Calculated properties

PBEsol gives monoclinic AuAg (Pm) (sheared by +2.25% between the [010] and [001] axes) a mean distance to the nearest neighbour of 2.843 Å, a shortest distance from Ag to its first shell of neighbours of 2.828 Å and a longest distance from Ag to its first shell of neighbours of 2.938 Å.